NaPtPO<sub>4</sub> (space group I4/mcm) by MACE-MPA-0+D3(BJ) (machine-learned potential) → shear modulus (Hill average) 21.19 GPa, Young's modulus (Hill average) 54.52 GPa, elastic constant C11 60.39 GPa, elastic constant C12 21.21 GPa, elastic constant C13 21.02 GPa, elastic constant C33 172.0 GPa
Ag4CaSb2 (space group R-3m) by PET-OMAD-S (machine-learned potential) → shear modulus (Hill average) 16.46 GPa, Young's modulus (Hill average) 45.34 GPa, elastic constant C11 122.0 GPa, elastic constant C12 58.80 GPa, elastic constant C13 32.86 GPa, elastic constant C33 80.80 GPa